With rev-vdW-DF2, we obtain for the band of the bend of NH bonded to three Ta (the 3rd highest in wavenumber of 3 such; 11 modes per cell) on θ-TaN(0001), with a full layer of NH in the places of the next N (0.9 nm² cell) (remark: such values missed their lab check in r2SCAN+rVV10; an idealized termination) a harmonic wavenumber (intensity-weighted mean) of 618 cm-1.
Calculations on the complex formed by a substitutional Ca impurity at the La site and interstitial H in rhombohedral perovskite LAO (charge 0, C1 symmetry, local vibrational mode: the highest of 3, mainly a stretch of O-H) with DFT (r2SCAN) (remark: rough, as the stretch pulls hard on its neighbours) yield a harmonic wavenumber of 3212 cm-1, a harmonic wavenumber (D in place of the defect's H) of 2341 cm-1 and a harmonic wavenumber (¹⁸O in place of ¹⁶O at an O 0.99 Å from the defect's H) of 3201 cm-1.